Simulation summary

Calculations on a Pca2_1 ZrO₂ (110) slab in vacuum (8 cation layers) (polar c axis, 2×1 supercell, clean surfaces) with r²SCAN+rVV10 (remark: not checked against measurements) yield a surface stress along the cell's 10.17 Å edge (positive if tensile) of -2.32 N/m, a surface stress perpendicular to the cell's 10.17 Å edge (positive if tensile) of 0.76 N/m and a magnitude of the shear surface stress along the cell's 10.17 Å edge of 0.02 N/m.